Simulation summary

crystal, system, functional, remark, "C 1s BE (vs. E_vac of the adsorbate-free surface, one-point calibration to experiment) [eV]"
"dried amorphous SiO2, with strained, exposed Si and 1.4 free OH per nm²", "C atom (bonded to H and 2 C; C-C 1.37 to 1.41 Å) of intact adsorbed pyrrole, coverage 0.69 per nm²", r2SCAN ΔSCF on r2SCAN+rVV10 geometries, "its lab check passed, but had no case like this; one small patch, and a learned potential made the glass; the surface is metastable, as it has a lower form", 291.40